DFT results

HSE predicts that the (100) face of Sn₃O₄ (space group #55) (7.3-Å-thick slab) has a computed VBM–CBM gap of 1.73 eV. When bulk Sn3O4 (phase not stated) is measured, the optical gap is 2.73 eV (microwave-hydrothermal flower-like microspheres).

HISS+SOC predicts that the (101) face of Ga₂CuPd₃ (space group #123) (11.7-Å-thick slab) has a computed VBM–CBM gap of 0.00 eV.

HSE06+D3 gives a sheet of InGa2Te2Se (space group Cm) (2 layers) a computed VBM–CBM gap of 1.86 eV.

HSE06+D3 predicts that a two-dimensional structure of Zr₂Hf₃S₉Te (space group #8) (2L) has a computed VBM–CBM gap of 0.77 eV.